H-containing amorphous SiOCN (11 at.% H, simulated as Si40O40N18C10H14), reaction Si-N + HF → Si-F + H-N of one molecule with one Si-N bond, at one 1.77 Å bond picked as typical, with the attacked Si bonded to 1 O, 2 N and 1 C, and the leaving N to 3 Si at angles of 107° and 122° to the bond, before the molecule comes
functional: r²SCAN+rVV10
remark: the glass is a bond-switching model
Bader charge on the attacked Si atom: 3.03 e
QTAIM charge of the leaving N atom: -2.31 e

Pca2_1 Hf0.5Zr0.5O2:Sc with 6.25% Sc on the cation sublattice and 1.56% compensating plus 1.56% uncompensated V_O on the O sublattice, zero stress, single Hf15Zr15Sc2O62 SQS, homogeneous polarization switching via Pbcm, O ions crossing the cation planes
functional: LDA
remark: the same calculation in r2SCAN+rVV10 missed its lab check; real films switch at far lower fields
E_c (intrinsic, max. path slope, forward): 17.1 MV/cm
ideal coercive field from the steepest point of the switching energy profile, backward: 16.8 MV/cm

an interstitial O2 molecule in amorphous In-Zn oxide (In:Zn = 1:5), charge 0, as a triplet O2 molecule, with O bonded to In at 2.62 Å, and O bonded to Zn at 2.44 Å
functional: r2SCAN
remark: a learned potential made the glass
O–O bond distance: 1.219 Å
highest harmonic wavenumber of the defect with the host atoms frozen: 1438 1/cm
mean QTAIM charge of those O atoms: -0.10 e

a-In-Ga-O (cation ratio In:Ga = 2:1), O atom (bonded to 3 In; 1.54 Å from the defect) at an O vacancy holding two H (charge +2; as one H on metal and a hydroxyl; the missing O was bonded to 3 In and 1 Ga; nearest metals In at 2.1 Å, Ga at 2.1 Å, In at 2.4 Å, In at 2.6 Å and In at 3.3 Å)
functional: r2SCAN
remark: such values missed their lab check; a learned potential made the glass
¹⁷O quadrupolar coupling constant C_Q: -2.87 MHz
EFG asymmetry parameter η: 0.35

H2 adsorbed on Mo(110) with a precoverage of 7.1 CO nm⁻², slab area 1.12 × 10⁻¹⁴ cm² per cell
functional: rev-vdW-DF2
net Bader charge of the adsorbate: -0.09 e
adsorption-induced work function change: -0.25 eV
ω_max of the adsorbate (harmonic): 2821 1/cm

O-deficient, Sc-doped monoclinic HfO2 (P21/c), 12.5% of cation sites holding Sc and 3.12% of O sites empty for charge neutrality, no applied stress, one SQS realization with cell contents Hf28Sc4O62
functional: LDA
remark: not checked against measurements
shortest axis of the pseudocubic unit cell: 5.068 Å
length of the middle pseudocubic axis: 5.119 Å
largest pseudocubic lattice parameter: 5.217 Å

N4Si3, primary knock-on silicon atom, β-Si3N4 structure, supercell of 182 atoms at 0 K, struck atom bound to 4 N and launched with 39.1 eV at approx. 3° to [11-20], 25° from the vector to a bonded atom, N at forward distance 1.6 Å and lateral offset 0.7 Å, one simulation
functional: r²SCAN molecular dynamics
PKA displacement magnitude Δr(t = 3.43 fs): 0.54 Å
PKA displacement magnitude Δr(t = 4.84 fs): 0.74 Å
PKA displacement magnitude Δr(t = 7.18 fs): 0.99 Å
PKA displacement magnitude Δr(t = 11.37 fs): 1.34 Å
PKA displacement magnitude Δr(t = 16.87 fs): 1.75 Å
PKA displacement magnitude Δr(t = 24.65 fs): 2.21 Å

the gas-phase addition RuOF4 + NH3 → Ru(NH2)(OH)F4
functional: transition-state theory with Eckart tunneling on PBE0-D3(BJ)//ωB97X-D3(BJ)
remark: not checked against measurements; spin-contaminated; needs a change of spin, so may be far slower; may be far slower at low pressure
log10 of the high-pressure rate constant k_∞ (cm³ molecule⁻¹ s⁻¹) on the triplet potential energy surface at T = 100 °C: -22.4
log10 of the high-pressure rate constant k_∞ (cm³ molecule⁻¹ s⁻¹) on the triplet potential energy surface at T = 200 °C: -20.5
log10 of the high-pressure rate constant k_∞ (cm³ molecule⁻¹ s⁻¹) on the triplet potential energy surface at T = 300 °C: -19.1
log10 of the high-pressure rate constant k_∞ (cm³ molecule⁻¹ s⁻¹) on the triplet potential energy surface at T = 400 °C: -18.1

a-In–Ga–Zn–O with cation ratio In:Ga:Zn = 1:1:2, O atom (neighbours Zn at 1.94 Å (which has 4 O), In at 2.13 Å (5 O), In at 2.27 Å (4 O), In at 2.38 Å (5 O); 3.78 Å from the defect) at an O vacancy (charge 0; the missing O was bonded to 2 In and 1 Ga; nearest metals In at 2.0 Å, In at 2.4 Å, Ga at 2.6 Å, Zn at 3.1 Å and In at 3.8 Å)
functional: LAK on r²SCAN geometries
remark: such values missed their lab check; a learned potential made the glass
¹⁷O quadrupolar coupling constant C_Q: 1.88 MHz
EFG asymmetry parameter η: 0.53

B2 ScCu in Pm-3m, r2SCAN structure
functional: r²SCAN + Boltzmann transport with a constant mean free path
remark: this method missed its lab check; the bands' parts of the mean Hall coefficient nearly cancel, so unequal scattering could change even its sign
low-field Hall coefficient R_0 at T = 295 K: 0.298 ×10⁻¹⁰ m³/C

atomic O adsorbed on bare tetragonal W2N(001), of the β-Mo2N type, at an adsorbate coverage of 0.68 per square nanometre
functional: rev-vdW-DF2
remark: the same calculation in r2SCAN+rVV10 missed its lab check; the surface is metastable, as it has a lower form
E_ad (negative values indicate attraction to the surface): -6.76 eV
ΔE_ads relative to ½ O2(g): -3.67 eV

the aqueous reaction CH3C(O)OOH + SiH(GeH3)2(SiH3) → CH3COOH + SiH(GeH3)(SiH3)(OGeH3), undissociated molecules at 1 mol/L in pure water, no explicit solvent
functional: r²SCAN-D4/SMD//B3LYP-D4
remark: checked against only a few measurements
Gibbs free energy of reaction at 25 °C: -389.6 kJ mol⁻¹

non-crystalline HfO2 with 6.7 surface OH groups per square nanometer, reaction BuPO3H2 → O2P(OH)Bu* + H* (by O-H scission; BuPO3H2 = butylphosphonic acid), cell footprint 1.19 nm², gas pressure set to 10 Pa
functional: transition-state theory on ωB97M-V//r²SCAN+rVV10
remark: r2SCAN+rVV10 missed its lab check on sticking probabilities; a lower path may exist; one patch of a glass that a learned potential made; with estimated vibrations
log10(k/s⁻¹) from the adsorbed state at 250 °C: 12.7

low quartz (O2Si), chromium-for-silicon substitution, charge 0, spin 1, about C2 symmetry, nucleus: Si with 4 O at 1.61 to 1.62 Å, 3.13 Å from the atom with the most spin, mean of 2 alike, the higher in isotropic coupling's size of 2 such
functional: HSE06
atomic spin population (Voronoi partitioning): 0.005 electrons
atomic s spin population ρ_s (PAW sphere): 0.001 electrons
integrated p spin density inside the atomic PAW sphere: 0.002 electrons
d contribution to the site's PAW-sphere spin magnetisation: 0.001 electrons

third transition state in the aqueous cleavage of the Al-O bond of Al(OH)2(H2O)-OSi(OH)3 (a cluster model of a silicate of Al) by HF2⁻, 3 further explicit waters, etchant at 1 mol/L, a path on which the metal first binds the new group; at this point: 3 H transfers
functional: ωB97M-V/SMD//B3LYP-D4
Wiberg bond index of the Al–O bond to the leaving group: 0.41
IAO partial charge of the central Al: 1.50 e
partial charge on the leaving oxygen from intrinsic atomic orbital analysis: -1.04 e

Pt in Fm-3m, solute Cu on the (111) surface, unreconstructed, with the B step (close-packed, with a triangular microfacet), on the vicinal (332) surface with terraces 12.8 Å wide, one Cu per 8.3 Å of step
functional: RPBE on rescaled PBEsol geometries
remark: not checked against measurements
terrace-to-step segregation energy (lowest-energy site on each, positive for enrichment at steps): 0.15 eV
change in step formation energy per unit length when Cu moves from a terrace site to a step site: -18 meV/Å
log10 of the step-to-terrace site occupancy ratio (most stable site of each, dilute Boltzmann estimate at 25 °C): 2.6
log10 of the step-to-terrace site occupancy ratio (most stable site of each, dilute Boltzmann estimate at 200 °C): 1.6
log10 of the step-to-terrace site occupancy ratio (most stable site of each, dilute Boltzmann estimate at 400 °C): 1.1

ZrO2(-111) (monoclinic, clean surface), O atom (in C2H3O2; bonded to C, and to Zr of the surface; one of 2 alike) of reacted acetic acid (split into C2H3O2 (on Zr) and H (on O)), surface concentration Γ = 0.75 nm⁻²
functional: PBEsol ΔSCF on r²SCAN+rVV10 geometries
remark: not checked against measurements; other products may be lower
ΔE_B(O 1s) relative to C-bonded O in AcOH gas: -1.10 eV

bromine loss from adsorbed SiHBr2 (SiHBr2* → SiHBr* + Br*) on the Si/Ti-terminated C54-TiSi2(131) slab with bulk axes a < b < c
functional: harmonic transition-state theory on RPBE//rev-vdW-DF2
lg(k_fwd/s⁻¹) at 200 °C: 12.0
lg(k_fwd/s⁻¹) at 300 °C: 12.2
lg(k_fwd/s⁻¹) at 400 °C: 12.2
base-10 logarithm of the per-site reverse rate constant in s⁻¹ at 300 °C and unit coverages: 4.3

a-In–Ga–Zn–O with cation ratio In:Ga:Zn = 1:4:1, O vacancy holding one H (charge 0; as H on metal; the missing O was bonded to 2 Ga and 1 Zn; nearest metals Ga at 1.7 Å, Ga at 2.0 Å, Zn at 2.2 Å, Ga at 3.3 Å and Ga at 3.3 Å)
functional: r2SCAN
remark: not checked against measurements; a learned potential made the glass; it may ionize in a larger cell; this form is never the stable one in HSE06
second-moment width √M_2 of the full In, Ga and H ESR hyperfine envelope: 108.9 mT
root-mean-square width of the entire electron spin resonance spectrum arising from indium, gallium and hydrogen hyperfine interactions (neglecting the nucleus that broadens it most): 43.6 mT
normalized participation ratio of the spin density (~170-atom cell): 0.043

a-Ga-Zn-O (cation ratio Ga:Zn = 1:5), Zn atom (bonded to 4 O; 3.20 Å from the defect) at an O vacancy holding two H (charge 0; as two H on metals; the missing O was bonded to 2 Ga and 1 Zn; nearest metals Ga at 1.7 Å, Zn at 1.9 Å, Ga at 2.9 Å, Zn at 3.4 Å and Zn at 3.6 Å)
functional: HSE06 on r²SCAN geometries
remark: such values missed their lab check; a learned potential made the glass; includes a lasting rearrangement of the glass; the sign means little, as η is near 1
⁶⁷Zn C_Q: 17.0 MHz

zinc-blende AlP in F-43m, C on Al's site
functional: DD-RSH-CAM
remark: a lower state may be missing; this method missed its lab check on levels
ZPL for capture of a valence-band hole (initial charge state 0): 1.83 eV
Franck-Condon shift d_FC for capture of a hole by a center of charge 0: 0.23 eV
mean phonon energy of the q → q + 1 hole-capture transition with q = 0: 46 meV
S (Huang–Rhys, lower bound) for h⁺ capture at q = 0: 5.1
classical hole capture barrier (q = 0): 2.78 eV
PL peak position for radiative hole capture by the 0 charge state: 1.60 eV

a-In–Ga–Zn–O with cation ratio In:Ga:Zn = 3:2:1, O atom (neighbours Ga at 1.83 Å (which has 4 O), In at 2.05 Å (5 O), In at 2.14 Å (6 O)), defect-free quenched configuration #1
functional: r2SCAN
remark: not checked against measurements; a learned potential made the glass
initial-state ΔBE(O 1s) vs. the O mean in the defect-free film: -0.06 eV

isolated system of one neutral aluminum atom and one neutral selenium atom, lowest electronic state found, relative to the separated-atom limit
functional: scalar-relativistic CCSD(T)
remark: not checked against measurements
potential energy of interaction with the atoms 0.2 Å apart: 8430.2 eV
potential energy of interaction with the atoms 0.25 Å apart: 5281.8 eV
potential energy of interaction with the atoms 0.3 Å apart: 3448.9 eV
potential energy of interaction with the atoms 0.35 Å apart: 2334.2 eV
potential energy of interaction with the atoms 0.4 Å apart: 1642.4 eV
potential energy of interaction with the atoms 0.45 Å apart: 1198.9 eV

the fifth transition state in the aqueous cleavage of the Si-N bond of Si(NHSiH3)2F-NHSiH3 (a cluster model of silicon nitride) by HF with H3O⁺, 3 further explicit waters, etchant at 1 mol/L, its parts already together, associative path; at this point: 2 H transfers
functional: B3LYP-D4/C-PCM
Si–N(leaving group) distance: 1.828 Å
magnitude of the imaginary vibrational frequency: 576 1/cm

acid dissociation [Ni(C4H4O6)(H2O)5] ⇌ [Ni(C4H3O6)(H2O)3]⁻ + H⁺ + 2 H2O in water, ligand, in any protonation state: L-tartrate
functional: LC-ωPBE-D3(BJ)/SMD//B3LYP-D4 with no outer waters and a literature proton hydration energy
remark: the same calculation in ωB97M-V/SMD missed its lab check; the method's mean absolute error on like measurements is 4.1 log units
−log₁₀ K_a (T = 25 °C): 10.1

a-Ga-Zn-O (cation ratio Ga:Zn = 1:1), Zn atom (neighbours O at 1.99, 2.05, 2.06 and 2.21 Å; H at 1.72 Å; nearest metal Zn at 2.91 Å; 1.72 Å from the defect) at interstitial H (charge -1; as H on metal; nearest metals Zn at 1.7 Å, Zn at 1.8 Å, Ga at 2.5 Å, Zn at 3.1 Å and Ga at 3.3 Å)
functional: r²SCAN ΔSCF
remark: not checked against measurements; a learned potential made the glass; usually not the lowest form at this charge; without the cell's charged background, about 0.2 eV higher per unit of positive charge
Zn 2p BE shift vs. mean Zn BE of the defect-free film: -0.52 eV

SiBr4 adsorbed on bare Ge(100), with buckled dimers (p(2×2)), coverage 0.78 per nm², reacted: split into SiBr3 (on Ge) and Br (on Ge), 1 Br-Si bond opened
functional: r²SCAN+rVV10
remark: this method missed its lab check; other products may be lower
reactive adsorption energy E_ads vs. gas-phase adsorbate (more negative = stronger binding): -2.19 eV

c-[C(C(CH2)(CH3))CH(O)CHC(CH2)CHCH]* + O* → c-[C(C(CH2)2)CH(O)CHC(CH2)CHCH]* + OH* on Ru(0001)
functional: optB88-vdW//rev-vdW-DF2
remark: not checked against measurements
ΔE of reaction with adsorbates at infinite separation: 0.10 eV

gaseous Zr(NEtMe)⁺, triplet, rearranged, cation of: (ethylmethylamido)zirconium
functional: r²SCAN-D4//ωB97X-D3(BJ)
remark: the singlet is spin-contaminated, so the true gap is probably about twice this
singlet–triplet splitting ΔE_ST (singlet minus triplet, no ZPE): 0.21 eV

amorphous phase of InGaZnO4 (270 K/ps quench), O atom (bonded to 1 In, 2 Ga and 1 Zn at 1.87 to 2.32 Å), defect-free quenched configuration #6
functional: r2SCAN
remark: such values missed their lab check; a learned potential made the glass
¹⁷O quadrupolar coupling constant C_Q: -3.53 MHz
EFG asymmetry parameter η: 0.59

isolated system of one neutral hydrogen atom and one neutral selenium atom, lowest electronic state found, relative to the separated-atom limit
functional: scalar-relativistic LDA
remark: not checked against measurements
potential energy of interaction with the atoms 0.25 Å apart: 439.1 eV
potential energy of interaction with the atoms 0.3 Å apart: 287.9 eV
potential energy of interaction with the atoms 0.35 Å apart: 199.0 eV
potential energy of interaction with the atoms 0.4 Å apart: 143.4 eV
potential energy of interaction with the atoms 0.45 Å apart: 106.4 eV
potential energy of interaction with the atoms 0.5 Å apart: 80.36 eV

thermal ALD of RuAl on Al-terminated RuAl(100) from Ru(acac)2(CO)2, then Al(N(CH3)2)3, then H2, doses: 10 Pa for 2 s then 100 Pa for 10 s then 100 Pa for 10 s, with 5 s purges, acac: acetylacetonate
functional: a mean-field microkinetic model on RPBE//rev-vdW-DF2 (worse than guessing on published processes)
remark: this model missed its lab check; the model has no sink for the precursor's carbon, so any that stays limits growth; saturation is unsure, as dense layers rebuild the surface; no growth of RuAl, with solid C favoured; that may be false, as this functional puts deposition too far uphill
net growth per cycle of aluminum at a deposition temperature of 100 °C: 0.00 atoms/nm²
net growth per cycle of ruthenium at a deposition temperature of 100 °C: 0.00 atoms/nm²